DFT results

bare (111) face of copper, reaction RuO4 → RuO4* (between the inhibitors) at a full inhibitor layer of 1-hexyne (bound by BuCCH → C6H9* + ½ H2; 6.1 per nm²), 1.48 nm² supercell by optB88-vdW//r²SCAN+rVV10 (remark: not checked against measurements; the inhibitors move aside, over an unknown barrier) -> reaction energy to the adsorbed products, relative to the separated reactants -1.07 eV
reaction Co(iPr-amd)2* → Co(CH3CH(CH3)NC(CH2)NCH(CH3)CH3)(iPr-amd)* + H* on Si-terminated CoSi2(111), iPr-amd: N,N'-diisopropylacetamidinate by rev-vdW-DF2 (remark: this method puts whole depositions too far uphill) -> reaction energy with each species adsorbed separately -0.76 eV
the reaction IrCl3* + B* → IrCl2* + BCl* on Ir(111) by rev-vdW-DF2 (remark: this method puts whole depositions too far uphill; a bond is so stretched that an adsorbate may be little more than its pieces) -> reaction energy with each species adsorbed separately -0.92 eV
formation of Al(CH$_{3}$CH(CH$_{2}$)CH$_{3}$)F* and F* from Al(CH$_{3}$CH(CH$_{2}$)CH$_{3}$)F$_{2}$* on the Al$_{3}$Ta(110) surface terminated by aluminum by RPBE//rev-vdW-DF2 (remark: this method puts whole depositions too far uphill) -> reaction energy with each species adsorbed separately 0.66 eV
amorphous-phase HfF$_{4}$, ligand transfer F* + Hhfac → hfac* + HF, which hands hfac to a top Hf atom (originally bonded to 6 F), 1.39 nm² surface cell by RPBE//r²SCAN+rVV10 (remark: not checked against measurements; one site of one small amorphous model; the product has a lower form) -> net reaction energy including product desorption, relative to the separated reactants 1.52 eV, product desorption energy 0.08 eV
surface reaction Ta(NH)F$_{4}$(ads) → Ta(HF)NF$_{3}$(ads) on N-terminated ε-TaN(10-11) by optB88-vdW//rev-vdW-DF2 (remark: this method puts whole depositions too far uphill) -> reaction energy with each species adsorbed separately 1.17 eV
Ru(acac)3* decomposition to Ru(acac)2* and acac* over Ru(10-15), acac: acetylacetonate by optB88-vdW//rev-vdW-DF2 (remark: this method puts whole depositions too far uphill) -> reaction energy with each species adsorbed separately -1.44 eV
the reaction chain-C6* → 2 CCC* on Al/Sc-terminated Al3Sc(111), chain-C6: a chain of bare carbon atoms by rev-vdW-DF2 (remark: not checked against measurements) -> reaction energy with each species adsorbed separately -0.13 eV
the reaction TiI4* → TiI3* + I* on Si-terminated C54-TiSi2(111) by rev-vdW-DF2 (remark: this method puts whole depositions too far uphill) -> reaction energy with each species adsorbed separately -0.67 eV
amorphous HfO2 with 6.7 OH per nm², carrying the product of Ru(dmbd)(CO)3 → Ru(dmbd)(CO)2* + CO, reaction Ru(dmbd)(CO)2* + H2 → Ru(dmbd)(CO)2(H2) (which leaves the surface), 1.19 nm² cell by HSE06-D3(BJ)//r²SCAN+rVV10 (remark: not checked against measurements; one patch of a glass that a learned potential made; the precursor's own reaction is doubtful; the reference surface relaxed to a lower form) -> reaction energy to the adsorbed products, relative to the separated reactants -0.30 eV, energy of the separated products relative to the separated reactants 0.93 eV, desorption energy of the gaseous by-product 1.23 eV
ligand-loss step Ti(cyclo[CCHCHCHCHCH])(ad) → cyclo[CCHCHCHCHCH](ad) + Ti(ad) on the N/Ti-terminated (100) facet of TiN by optB88-vdW//rev-vdW-DF2 (remark: this method puts whole depositions too far uphill) -> reaction energy with each species adsorbed separately 1.65 eV
HCOOH(a) → COOH(a) + H(a) on the Mo(111) facet by optB88-vdW//rev-vdW-DF2 (remark: not checked against measurements) -> reaction energy with each species adsorbed separately -0.30 eV